Calculated properties

Calculations on Ca2Pd3GaAl4 (space group P-4m2) with DFT-r2SCAN (remark: metallic, and in good metals electrons carry most of the heat) yield a bulk over shear modulus of 3.81, a longitudinal sound speed of 4.82 km/s, a transverse sound speed of 2.13 km/s, a mean sound speed of 2.40 km/s, a Debye temperature of 267 K and a minimum lattice thermal conductivity of 0.71 W/(m K). With DFT-r2SCAN, we obtain for Sc3CrPd12 (space group P4/mmm) (remark: metallic, and in good metals electrons carry most of the heat) a bulk over shear modulus of 2.75, a longitudinal sound speed of 4.93 km/s, a transverse sound speed of 2.44 km/s, a mean sound speed of 2.74 km/s, a Debye temperature of 327 K and a minimum lattice thermal conductivity of 0.88 W/(m K).